formula & space group & case & theory & result \\
\hline
ordered Ta$_{0.75}$Nb$_{0.25}$S$_{1.75}$Se$_{0.25}$ & P3m1, No. 156 & biaxial ε$_{∥}$ = +1.5%, (0001) plane & PBE+D3(BJ) & cell length a 3.368 Å; lattice constant c 23.35 Å; theoretical density 6.798 g/cm3; mean NN distance 2.488 Å; shortest bond length from Se to its first coordination sphere 2.599 Å; longest Se–X distance (X = first-shell neighbor) 2.599 Å \\
lead tin selenide Pb$_{4}$Sn$_{3}$Se$_{7}$ & R$\bar{3}$m, No. 166 & biaxial ε$_{∥}$ = +2%, (0001) plane & LDA & cell length a 4.313 Å; lattice constant c 70.93 Å; theoretical density 7.575 g/cm3; mean NN distance 2.996 Å; shortest bond length from Se to its first coordination sphere 2.974 Å; longest Se–X distance (X = first-shell neighbor) 3.036 Å \\
ruthenium cobalt nickel silicide RuCo$_{2}$NiSi$_{8}$ & R3m, No. 160 & at p = 7.5 GPa & r²SCAN & cell length a 3.729 Å; lattice constant c 37.92 Å; theoretical density 5.479 g/cm3; mean NN distance 2.268 Å; shortest bond length from Ru to its first coordination sphere 2.362 Å; longest Ru–X distance (X = first-shell neighbor) 2.525 Å \\
tantalum tungsten nitride Ta$_{3}$W$_{3}$N$_{4}$ & P4mm, No. 99 & +0.5% axial strain in the [110] direction & r²SCAN & cell length a 3.036 Å; lattice constant c 12.71 Å; theoretical density 16.30 g/cm3; mean NN distance 2.185 Å; shortest bond length from N to its first coordination sphere 2.169 Å; longest N–X distance (X = first-shell neighbor) 2.289 Å \\